DFT results

Formula & Space group & Method & Electron density of states mass [m_e] & Effective density of conduction states at 300 K [per cm³] & Distance to the next conduction band [eV] & Hole mass [m_e] & Hole density of states mass [m_e] & Effective density of valence states at 300 K [per cm³] \\
\hline
C₄₄H₂₆ & P-1 & r2SCAN+rVV10 & 2.9 & 1.3e+20 & 0.36 & 1.2 & 1.8 & 6.2e+19 \\